Computed values

| formula | symmetry | system | method | energy separation between the iron acceptor level and the closer band edge [eV] |
|---|---|---|---|---|
| Al2S5Sr2 | #15 | Fe-for-Al substitution | derived from HSE06, and from the study of a defect (r2SCAN, against HSE06's band edges) | 2.19 |
| BCuGa2N8Si3Zn | #7 | Fe-for-Ga substitution | derived from HSE06, and from the study of a defect (r2SCAN, against HSE06's band edges) | 1.70 |